Relaxed structures from a DFT study of Ge on Al's site at the Al core of the 30° Shockley partial in AlSb (F-43m)

They can include metastable forms and reference structures, such as a clean host or a free molecule. Learned potentials proposed many of the starting structures, and made any amorphous part.

The defect in the dipole's cell (Al287GeSb288, charge +1), relaxed in r2SCAN:
576
Lattice="23.3494 -21.4254 1.0394 22.1577 21.4254 -0.9375 0 0 17.4789" pbc="T T T"
Sb 13.612 10.252 -0.4
Al 16.157 11.131 -0.263
Al 31.294 11.138 -0.329
Sb 18.732 6.683 -0.212
Sb 26.311 6.667 -0.178
Al 21.262 7.562 -0.176
Al 28.826 7.552 -0.237
Sb 21.231 10.236 -0.19
Sb 28.791 10.224 -0.241
Al 23.756 11.121 -0.185
Sb 16.185 13.813 -0.234
Al 18.725 14.696 -0.156
Al 26.273 14.686 -0.179
Al 18.802 4.012 -0.14
Al 26.386 3.995 -0.118
Sb 23.755 13.796 -0.146
Sb 18.792 17.373 -0.064
Sb 26.298 17.362 -0.096
Al 24.001 0.434 0.04
Al 16.571 0.459 0.047
Al 21.33 18.279 -0.037
Sb 14.117 -0.487 0.136
Al 14.138 -3.168 0.299
Al 29.271 -3.123 0.253
Sb 31.918 -7.556 0.422
Sb 34.468 -3.905 0.416
Al 11.681 -6.868 0.5
Al 34.454 -6.608 0.524
Sb 11.71 -4.238 0.508
Sb 9.134 -7.632 0.643
Al 6.642 -3.152 0.772
Al 37.03 -3.062 0.91
Sb 6.697 -0.458 0.933
Al 4.248 0.482 1.045
Sb 44.9 -0.464 1.166
Al 42.4 0.442 1.231
Sb 4.61 3.141 1.321
Sb 37.195 -0.402 1.365
Al 7.179 4.009 1.394
Sb 7.241 6.69 1.496
Al 37.58 4.079 1.616
Sb 37.62 6.742 1.655
Al 9.795 7.55 1.702
Sb 12.44 3.075 1.825
Sb 35.073 3.26 1.809
Al 32.586 7.617 1.804
Sb 32.568 10.278 1.831
Al 12.349 11.175 1.762
Sb 14.912 6.684 1.868
Sb 30.095 6.677 1.939
Sb 17.431 10.246 1.936
Sb 10.436 -0.67 1.997
Al 14.969 4.007 1.952
Al 30.16 4.001 2.005
Sb 22.527 6.67 2.017
Al 17.45 7.569 1.96
Al 25.049 7.555 2.007
Sb 25.014 10.227 1.996
Al 19.966 11.128 1.993
Al 27.532 11.112 1.952
Sb 19.979 13.805 2.032
Sb 27.521 13.783 1.987
Al 22.507 14.695 2.05
Sb 32.742 -0.451 2.12
Sb 20.077 3.113 2.068
Sb 27.654 3.105 2.07
Al 22.6 3.998 2.081
Sb 22.56 17.372 2.142
Al 25.083 18.278 2.117
Sb 25.303 -0.46 2.219
Al 20.237 0.446 2.243
Al 27.815 0.434 2.182
Sb 17.73 -0.447 2.292
Al 12.82 0.448 2.253
Sb 20.398 -18.301 2.396
Al 22.917 -17.408 2.358
Sb 22.984 -14.727 2.45
Al 25.506 -13.854 2.433
Sb 22.934 -4.022 2.367
Al 17.872 -3.118 2.405
Al 25.453 -3.127 2.385
Al 17.971 -13.808 2.509
Sb 25.543 -11.151 2.489
Sb 17.984 -11.136 2.526
Al 20.493 -10.228 2.513
Al 28.099 -10.24 2.515
Sb 20.456 -7.565 2.468
Sb 28.081 -7.572 2.51
Al 22.972 -6.695 2.478
Sb 15.373 -4.029 2.499
Sb 30.567 -4.006 2.481
Al 33.096 -3.072 2.533
Al 15.413 -6.703 2.552
Al 30.621 -6.679 2.583
Al 10.397 -3.284 2.62
Al 35.057 0.72 2.618
Sb 33.168 -11.178 2.692
Al 12.934 -10.289 2.675
Sb 12.918 -7.626 2.711
Sb 35.719 -7.553 2.741
Al 7.872 -6.757 2.842
Sb 7.884 -4.092 2.906
Al 38.27 -6.699 2.98
Al 8.161 0.457 3.002
Sb 38.326 -4.021 3.069
Al 40.889 -3.145 3.169
Sb 3.08 -0.463 3.238
Al 0.587 0.452 3.301
Sb 41.151 -0.475 3.398
Al 38.654 0.398 3.502
Sb 8.501 3.084 3.563
Sb 38.801 3.1 3.751
Al 11.079 3.912 3.943
Sb 11.075 6.617 3.917
Al 36.366 7.61 3.861
Al 33.87 4.179 4.005
Sb 33.829 6.818 3.996
Al 13.611 7.555 4.029
Sb 13.612 10.25 3.972
Al 31.309 11.137 4.037
Al 28.834 7.565 4.128
Sb 28.798 10.237 4.126
Al 16.154 11.137 4.11
Sb 16.175 13.821 4.14
Sb 16.256 3.115 4.178
Sb 31.427 3.107 4.176
Al 18.793 4.001 4.234
Al 26.388 3.996 4.248
Sb 18.725 6.675 4.16
Sb 26.32 6.67 4.188
Al 21.257 7.559 4.195
Sb 21.232 10.235 4.179
Al 23.758 11.123 4.185
Sb 23.767 13.801 4.222
Al 18.716 14.698 4.219
Al 26.288 14.694 4.189
Al 31.524 0.413 4.33
Sb 23.876 3.107 4.274
Sb 18.772 17.374 4.319
Sb 26.341 17.375 4.27
Al 21.308 18.278 4.339
Sb 21.539 -0.459 4.413
Sb 29.022 -0.458 4.413
Al 24.041 0.438 4.396
Al 16.406 0.452 4.445
Sb 24.164 -18.292 4.539
Al 26.696 -17.381 4.546
Al 21.66 -3.13 4.55
Al 19.143 -17.405 4.599
Sb 26.776 -14.695 4.637
Al 21.722 -13.831 4.643
Sb 19.148 -4.015 4.585
Sb 26.733 -4.016 4.592
Al 29.262 -3.117 4.633
Sb 13.877 -0.468 4.563
Sb 19.209 -14.723 4.676
Al 29.322 -13.823 4.706
Sb 21.741 -11.152 4.678
Sb 29.348 -11.14 4.725
Al 16.723 -10.253 4.729
Al 24.245 -10.235 4.679
Sb 16.692 -7.585 4.719
Sb 24.262 -7.569 4.655
Al 19.197 -6.683 4.663
Al 26.793 -6.685 4.68
Al 14.095 -3.138 4.674
Sb 14.219 -11.16 4.824
Al 31.898 -10.246 4.845
Sb 31.92 -7.554 4.793
Sb 34.485 -3.904 4.781
Al 11.622 -6.695 4.878
Al 34.457 -6.609 4.89
Sb 11.589 -3.998 4.893
Sb 9.128 -7.619 5.011
Al 6.707 -3.156 5.137
Sb 6.973 -0.471 5.242
Al 35.117 0.719 5.233
Al 37.069 -3.098 5.259
Al 4.444 0.458 5.374
Sb 44.82 -0.464 5.561
Al 42.321 0.445 5.639
Sb 37.431 -0.472 5.715
Sb 4.635 3.136 5.675
Al 7.193 4.005 5.742
Sb 7.246 6.689 5.851
Al 37.605 4.08 5.956
Sb 37.626 6.742 6.025
Sb 35.116 3.235 6.134
Al 9.795 7.552 6.063
Al 12.342 11.178 6.129
Sb 12.398 3.049 6.218
Sb 14.899 6.665 6.243
Al 32.58 7.628 6.207
Sb 32.567 10.286 6.214
Al 14.945 3.982 6.331
Al 30.15 4.008 6.342
Sb 30.089 6.683 6.308
Al 17.44 7.558 6.33
Sb 17.427 10.237 6.303
Al 27.532 11.107 6.323
Sb 20.085 3.112 6.433
Sb 27.646 3.109 6.44
Al 22.605 3.998 6.449
Sb 22.531 6.67 6.385
Al 25.052 7.553 6.373
Sb 25.014 10.226 6.365
Al 19.963 11.122 6.361
Sb 19.983 13.799 6.396
Sb 27.516 13.778 6.363
Al 22.51 14.694 6.414
Sb 32.963 -0.39 6.473
Sb 22.569 17.372 6.499
Al 25.091 18.286 6.471
Sb 17.76 -0.453 6.593
Sb 25.272 -0.459 6.612
Al 20.261 0.444 6.574
Al 27.773 0.438 6.583
Al 22.904 -17.396 6.733
Sb 20.382 -18.299 6.771
Sb 22.983 -14.717 6.816
Al 25.506 -13.815 6.825
Sb 25.548 -11.138 6.846
Sb 20.464 -7.571 6.845
Al 22.98 -6.681 6.833
Sb 15.378 -4.037 6.84
Sb 22.926 -4.012 6.753
Sb 30.593 -3.984 6.845
Al 17.875 -3.123 6.759
Al 25.446 -3.125 6.757
Al 12.663 0.43 6.806
Al 17.973 -13.804 6.876
Sb 17.974 -11.134 6.91
Al 20.483 -10.242 6.867
Al 28.081 -10.244 6.904
Sb 28.085 -7.566 6.873
Al 15.42 -6.709 6.906
Al 33.127 -3.038 6.89
Al 12.936 -10.292 7.009
Sb 12.922 -7.631 7.005
Al 30.623 -6.665 6.95
Sb 33.162 -11.177 7.055
Sb 35.713 -7.551 7.114
Al 7.867 -6.768 7.221
Al 10.371 -3.279 7.195
Sb 7.862 -4.106 7.313
Al 38.262 -6.696 7.362
Sb 38.307 -4.015 7.468
Sb 3.126 -0.452 7.529
Al 40.867 -3.135 7.553
Al 0.626 0.455 7.615
Al 8.001 0.487 7.558
Sb 10.368 -0.661 7.811
Sb 41.057 -0.458 7.821
Al 38.552 0.473 7.963
Sb 8.46 3.117 7.953
Sb 38.784 3.147 8.136
Al 36.36 7.615 8.228
Al 11.054 3.929 8.325
Al 33.868 4.057 8.348
Sb 11.063 6.629 8.289
Sb 13.607 10.252 8.34
Sb 33.852 6.728 8.354
Al 13.604 7.558 8.399
Al 31.297 11.138 8.41
Sb 16.277 3.115 8.544
Sb 31.392 3.135 8.534
Sb 18.732 6.682 8.527
Al 28.827 7.553 8.502
Sb 21.231 10.236 8.549
Sb 28.793 10.225 8.498
Al 16.153 11.131 8.477
Sb 16.184 13.812 8.505
Al 31.61 0.474 8.616
Sb 23.873 3.107 8.648
Al 18.803 4.01 8.599
Al 26.387 3.997 8.622
Sb 26.312 6.668 8.561
Al 21.262 7.562 8.563
Al 23.757 11.121 8.554
Sb 23.756 13.796 8.593
Al 18.724 14.696 8.583
Al 26.273 14.686 8.56
Sb 26.298 17.363 8.643
Sb 29.101 -0.448 8.746
Sb 18.791 17.373 8.676
Al 21.33 18.279 8.702
Sb 21.49 -0.45 8.798
Al 24.001 0.437 8.779
Al 16.572 0.459 8.786
Sb 24.174 -18.292 8.897
Al 26.708 -17.388 8.907
Al 21.643 -3.118 8.922
Sb 14.118 -0.487 8.875
Al 19.142 -17.398 8.976
Sb 19.209 -14.718 9.047
Sb 26.782 -14.709 9
Al 21.724 -13.823 9.007
Sb 21.753 -11.146 9.036
Al 24.271 -10.247 9.035
Sb 24.267 -7.574 9.012
Al 19.186 -6.682 9.025
Al 26.794 -6.682 9.039
Sb 19.131 -4.01 8.957
Sb 26.744 -4.009 8.956
Al 14.139 -3.168 9.039
Al 29.274 -3.112 8.993
Al 29.325 -13.832 9.071
Sb 29.357 -11.147 9.096
Al 16.701 -10.252 9.101
Sb 16.676 -7.581 9.093
Sb 14.189 -11.14 9.197
Al 31.899 -10.251 9.217
Sb 31.914 -7.557 9.161
Al 11.682 -6.869 9.24
Sb 11.711 -4.238 9.247
Sb 34.467 -3.907 9.156
Al 34.448 -6.609 9.263
Sb 9.135 -7.632 9.382
Al 6.641 -3.15 9.512
Al 37.028 -3.064 9.65
Sb 6.695 -0.455 9.672
Al 4.246 0.488 9.785
Sb 44.9 -0.464 9.905
Al 42.4 0.442 9.971
Sb 37.194 -0.405 10.105
Sb 4.606 3.149 10.061
Al 7.175 4.013 10.134
Sb 7.235 6.695 10.234
Al 37.578 4.078 10.355
Sb 37.617 6.74 10.395
Al 9.789 7.551 10.442
Sb 35.072 3.258 10.549
Al 32.587 7.618 10.545
Al 12.342 11.175 10.502
Sb 12.439 3.075 10.563
Sb 14.911 6.684 10.606
Sb 32.571 10.279 10.572
Sb 10.436 -0.67 10.736
Al 14.968 4.007 10.69
Al 30.161 4.003 10.744
Sb 30.096 6.678 10.679
Al 17.45 7.568 10.698
Al 25.05 7.555 10.747
Sb 17.43 10.245 10.674
Sb 25.015 10.228 10.735
Al 19.965 11.128 10.731
Al 27.533 11.112 10.691
Sb 27.521 13.783 10.726
Sb 20.078 3.113 10.808
Sb 27.655 3.108 10.81
Al 22.6 3.999 10.821
Sb 22.528 6.671 10.757
Sb 19.979 13.805 10.771
Al 22.507 14.695 10.789
Sb 32.742 -0.451 10.859
Al 27.816 0.438 10.92
Sb 22.56 17.372 10.881
Al 25.083 18.278 10.855
Sb 25.304 -0.455 10.959
Sb 17.73 -0.447 11.031
Al 12.82 0.449 10.992
Al 20.238 0.446 10.984
Sb 20.399 -18.301 11.134
Al 22.916 -17.397 11.096
Sb 22.93 -4.01 11.113
Al 17.873 -3.118 11.142
Al 25.452 -3.123 11.118
Sb 22.989 -14.719 11.177
Al 17.967 -13.807 11.243
Al 25.513 -13.825 11.189
Sb 25.547 -11.146 11.227
Al 20.483 -10.243 11.213
Sb 20.467 -7.572 11.202
Sb 28.076 -7.577 11.236
Al 22.982 -6.679 11.178
Sb 15.375 -4.03 11.239
Sb 30.568 -4.007 11.219
Sb 17.973 -11.136 11.272
Al 28.078 -10.252 11.268
Al 15.415 -6.705 11.289
Al 30.611 -6.681 11.32
Al 33.096 -3.073 11.272
Sb 33.158 -11.177 11.431
Al 12.938 -10.289 11.417
Al 10.398 -3.284 11.359
Al 35.057 0.719 11.358
Sb 12.919 -7.626 11.451
Sb 35.717 -7.554 11.48
Al 7.872 -6.758 11.581
Sb 7.884 -4.093 11.644
Al 38.268 -6.7 11.719
Al 8.162 0.457 11.741
Sb 38.325 -4.021 11.809
Al 40.888 -3.146 11.909
Sb 3.08 -0.463 11.976
Al 0.587 0.452 12.039
Sb 41.151 -0.475 12.137
Al 38.654 0.398 12.241
Sb 8.501 3.084 12.3
Sb 38.801 3.1 12.49
Al 36.367 7.61 12.601
Al 11.079 3.912 12.682
Al 33.87 4.179 12.745
Sb 11.075 6.617 12.654
Sb 33.83 6.818 12.736
Sb 13.612 10.25 12.71
Al 13.611 7.555 12.768
Al 16.154 11.137 12.848
Al 31.309 11.137 12.777
Sb 16.256 3.115 12.916
Sb 31.427 3.107 12.916
Sb 18.725 6.675 12.899
Sb 26.32 6.67 12.929
Al 21.257 7.559 12.934
Al 28.834 7.565 12.868
Sb 21.232 10.235 12.918
Sb 28.798 10.237 12.866
Al 23.758 11.123 12.924
Sb 16.175 13.82 12.879
Al 26.288 14.693 12.928
Sb 23.876 3.107 13.015
Al 18.792 4.001 12.973
Al 26.388 3.997 12.988
Sb 23.767 13.801 12.961
Al 18.716 14.697 12.958
Sb 26.341 17.374 13.009
Al 24.041 0.439 13.135
Al 31.523 0.413 13.069
Sb 18.772 17.374 13.058
Al 21.308 18.277 13.078
Sb 21.538 -0.457 13.158
Sb 29.022 -0.458 13.151
Al 16.406 0.452 13.183
Sb 24.164 -18.292 13.275
Al 19.143 -17.405 13.334
Al 26.697 -17.383 13.295
Sb 19.148 -4.014 13.324
Sb 26.733 -4.017 13.325
Al 21.659 -3.127 13.291
Sb 13.877 -0.468 13.302
Sb 19.209 -14.723 13.41
Sb 26.777 -14.697 13.383
Al 21.723 -13.831 13.364
Sb 21.742 -11.151 13.393
Al 24.246 -10.235 13.388
Sb 24.262 -7.569 13.371
Al 19.197 -6.682 13.382
Al 26.793 -6.686 13.402
Al 14.095 -3.138 13.412
Al 29.262 -3.117 13.368
Al 29.322 -13.824 13.451
Sb 29.346 -11.14 13.471
Al 16.724 -10.252 13.471
Sb 16.693 -7.584 13.459
Sb 31.92 -7.554 13.528
Sb 34.485 -3.905 13.52
Sb 14.22 -11.16 13.571
Al 31.897 -10.247 13.593
Al 11.622 -6.696 13.617
Al 34.457 -6.609 13.629
Sb 11.589 -3.998 13.632
Sb 9.128 -7.619 13.751
Al 6.708 -3.158 13.876
Al 37.07 -3.097 13.999
Sb 6.976 -0.474 13.981
Al 35.118 0.719 13.973
Al 4.446 0.451 14.113
Sb 44.819 -0.464 14.3
Al 42.321 0.444 14.378
Sb 4.64 3.126 14.415
Sb 37.432 -0.471 14.455
Al 7.197 4 14.483
Sb 7.252 6.684 14.59
Al 37.607 4.081 14.695
Sb 37.629 6.743 14.765
Al 9.801 7.55 14.803
Sb 35.118 3.235 14.874
Al 32.579 7.628 14.948
Al 12.348 11.178 14.869
Sb 12.399 3.049 14.957
Sb 14.9 6.665 14.981
Sb 30.089 6.681 15.048
Sb 17.427 10.237 15.041
Sb 32.566 10.286 14.955
Al 14.946 3.982 15.07
Al 30.149 4.006 15.082
Sb 22.53 6.67 15.124
Al 17.441 7.558 15.068
Al 25.051 7.553 15.113
Sb 25.013 10.225 15.104
Al 19.964 11.122 15.1
Al 27.531 11.107 15.062
Sb 19.983 13.799 15.136
Sb 27.515 13.777 15.102
Sb 32.962 -0.39 15.213
Sb 20.084 3.114 15.174
Sb 27.645 3.106 15.18
Al 22.605 3.998 15.189
Al 22.51 14.694 15.153
Sb 22.568 17.372 15.239
Al 25.091 18.282 15.21
Sb 17.759 -0.453 15.332
Al 20.26 0.446 15.315
Al 27.771 0.434 15.322
Sb 25.27 -0.463 15.351
Sb 20.381 -18.299 15.508
Al 22.905 -17.406 15.47
Sb 22.98 -14.724 15.542
Al 22.97 -6.696 15.535
Sb 22.929 -4.023 15.498
Al 17.873 -3.122 15.496
Al 25.447 -3.13 15.49
Al 12.664 0.43 15.544
Al 17.978 -13.806 15.609
Al 25.502 -13.842 15.578
Sb 25.549 -11.137 15.585
Al 20.494 -10.227 15.566
Sb 20.454 -7.564 15.579
Sb 28.092 -7.56 15.6
Al 15.419 -6.708 15.643
Sb 15.376 -4.036 15.579
Sb 30.593 -3.984 15.583
Al 33.128 -3.037 15.63
Sb 17.987 -11.135 15.656
Al 28.106 -10.23 15.66
Sb 12.921 -7.631 15.745
Al 30.634 -6.663 15.688
Sb 33.17 -11.179 15.795
Al 12.935 -10.292 15.75
Sb 35.714 -7.551 15.852
Al 10.371 -3.28 15.934
Al 7.866 -6.769 15.96
Al 38.263 -6.695 16.101
Sb 7.862 -4.108 16.052
Sb 38.307 -4.014 16.207
Al 40.868 -3.136 16.292
Sb 3.126 -0.456 16.268
Al 8.001 0.484 16.297
Al 0.626 0.45 16.355
Sb 10.369 -0.662 16.55
Sb 41.058 -0.458 16.56
Al 38.554 0.477 16.702
Sb 8.464 3.113 16.693
Sb 38.79 3.154 16.875
Sb 11.067 6.627 17.028
Al 36.361 7.615 16.967
Al 11.057 3.927 17.064
Al 33.867 4.054 17.088
Sb 33.853 6.727 17.094
Al 13.608 7.558 17.138
Sb 16.277 3.115 17.283
Sb 31.39 3.131 17.274
Al 31.606 0.468 17.355
Sb 23.872 3.104 17.388
Sb 21.49 -0.454 17.537
Sb 29.095 -0.457 17.486
Sb 24.174 -18.296 17.636
Al 26.712 -17.404 17.645
Al 19.15 -17.393 17.715
Sb 26.794 -14.722 17.738
Al 21.747 -13.849 17.745
Sb 19.128 -4.009 17.696
Sb 26.732 -4.022 17.695
Al 21.641 -3.123 17.661
Sb 19.216 -14.705 17.786
Al 29.337 -13.841 17.811
Sb 29.373 -11.154 17.836
Sb 21.745 -11.144 17.773
Al 16.704 -10.25 17.84
Ge 24.275 -10.251 17.774
Sb 16.673 -7.579 17.832
Sb 24.268 -7.569 17.755
Al 19.181 -6.679 17.764
Al 26.829 -6.697 17.78
Sb 14.191 -11.14 17.937
Al 31.915 -10.249 17.958
